Simulation summary

formula; space group; case; functional; remark; substitution energy [eV]
Sc₈P₃S₄O; R3̄m, rhombohedral; C(P), 1 in 6; HSE06; -; 1.19
InZnAuBa; R3m, rhombohedral; Cd(In), 1 in 8; PBEsol; -; 0.16
y-Y₂Si₂O₇; -; S(O) (site 5 of 5), 1 in 28; r2SCAN; doubtful: the cell isn't fully relaxed; 3.84
Al₂CuPt₃; P4/mmm, tetragonal; Ag(Cu), 1 in 4; PET-OMat-S (machine-learned potential); -; 0.32
Ni₄Pt₃Co₂Fe₃; Pmm2, orthorhombic; Ga(Ni) (next to 4 Fe, 2 Ni and 6 Pt), 1 in 16; PET-OMat-S (machine-learned potential); -; -0.57
PdTa; P4/nmm, tetragonal; Sb(Ta), 1 in 16; PBEsol; -; 0.14
MnPdTe; R3m; Fe substituting for Mn, 1 in 8; PET-OMat-S (machine-learned potential); -; 0.99
wurtzite-stannite ZnCu₂GeS₄; -; Te(S) (site 2 of 3), 1 in 16; r2SCAN; -; 1.27
ZnNi₃N; Pm3̄m, cubic; O(N), 1 in 8; revTPSS; doubtful: it includes the strain energy of another functional's geometry; -0.60
PtPdCaGe₂; I4̄m2, tetragonal; Ni(Pd), 1 in 5; HSE06; -; 0.63
wurtzite GaP; P6₃mc, hexagonal; Ir(Ga), 1 in 18; PET-OMat-S (machine-learned potential); -; 1.81
CdSr₂O₃; Imm2, orthorhombic; Ga(Cd), 1 in 5; PBEsol; -; -0.84
Cu₂Ag; Cm, monoclinic; Co(Cu) (site 3 of 6), 1 in 24; r2SCAN; -; 0.62
alpha-B; R-3m; Fe substituting for B (6-fold site), 1 in 48; SCAN+rVV10; doubtful: it includes the strain energy of another functional's geometry; 3.65
Cd₃Mg₂S₅; R3̄m, rhombohedral; In(Cd) (site 2 of 2), 1 in 9; HSE06; doubtful: it includes the strain energy of another functional's geometry; 0.63
GaPt₇Ca₂Si₃; I4̄m2, tetragonal; Bi(Si) (5-fold site), 1 in 6; HSE06; -; 2.65
AlIn₅P₄As₂; Pm, monoclinic; Se(P) (site 3 of 4), 1 in 16; r2SCAN; doubtful; 0.22
In₆PAs₂Sb₃; P1, triclinic; Sn(In) (site 5 of 6), 1 in 12; PET-OMat-S (machine-learned potential); -; 0.29
epsilon-Co₃N; -; Br(N), 1 in 6; LDA; doubtful; 5.49
Ti4Rh5Cu; P4/mmm; Ni substituting for Cu, 1 in 4; PET-OMat-S (machine-learned potential); -; 0.31
AlGa₂Ni₃; P3̄m1, trigonal; Si(Ga), 1 in 12; r2SCAN; -; -0.20
ferroelectric TaLiO₃; -; Al(Ta), 1 in 8; AM05; doubtful: it includes the strain energy of another functional's geometry; 5.83
Sn₃AlCa₄; C2/c, monoclinic; Zr(Ca), 1 in 16; r2SCAN+D3(BJ)-ATM; -; 1.52
Ga3Al4BN8; Cm; Sn substituting for Ga (site 2 of 2), 1 in 12; r2SCAN+rVV10; doubtful: it includes the strain energy of another functional's geometry; 3.79